1. monoclinic Dy2O3 in C2/m, V_Dy defect, site 4i at 0.19 0 0.14: r2SCAN with HSE06 band edges PL FWHM (300 K, electron capture, initial charge -2) 0.70 eV
2. (100) monoclinic MoNaSbO5 surface in P2_1/c, top layer Sb, then O, from the bulk band edges: HSE ionization potential 6.20 eV
3. (110) tetragonal Cr4YC4 surface in I4/m, top layer Y, then C: r²SCAN work function φ 2.79 eV
4. Ti5Si3 in P63/mcm, dilute P solute: r²SCAN (remark: it replaces Si; with a chemical potential of -2.13 eV for the replaced atom) solution energy E_sol (elemental solute reference) -3.29 eV
5. AlN, V_N defect: HSE ZPL energy for hole capture by the 0 charge state 4.24 eV, Franck-Condon shift dFC for capture of a hole by a center of charge 0 0.90 eV, average phonon energy ⟨ħω⟩ for hole trapping at a defect of charge 0 68 meV, lower limit on the Huang–Rhys factor for hole capture by a center of charge 0 13.3, classical hole capture barrier (q = 0) 3.10 eV, photoluminescence peak energy for radiative recombination of a valence-band hole with the defect in charge state 0 3.34 eV
6. orthorhombic Pd3Rb2Se4 in Fddd, Se_i defect, in the growth that favours it most: r2SCAN+rVV10 with HSE06 band edges (remark: further charges may be stable) formation energy (EF = Eg/2) 1.39 eV
7. Zn0.5Mn0.5Se in F-43m, randomly mixed alloy: r²SCAN average magnitude of the local Mn spin moment (atomic spheres) 4.25 μB
8. (001) tetragonal Tl5Se2I surface in I4/mcm, top layer a half-occupied layer of I, then 2 Tl: r2SCAN+rVV10 mean of the two principal surface stresses (tension positive) 0.2 N/m
9. Bi2Al4O9 in Pbam, Cl on O's site, site 2d at 0 0.5 0.5, in the growth that favours it most: r2SCAN with HSE06 band edges (remark: further charges may be stable) E_f(q = +1, EF = E_VBM) -0.31 eV, E_f(q = 0, EF = E_VBM) 3.38 eV, E_f(q = -1, EF = E_VBM) 7.64 eV
10. CeRu2Si2 in I4/mmm, (001) surface, ending in Ce over Si: r²SCAN work function φ 2.17 eV
11. (10-10) hexagonal CoZr5Sb3 surface in P6_3/mcm, top layer Sb, then Zr: r²SCAN E_surf 1.08 J m-2
12. La2ZnPtO6 in P21/c, Al on Zn's site: r2SCAN with HSE06 band edges emission FWHM at 300 K for hole capture in charge state 0 0.59 eV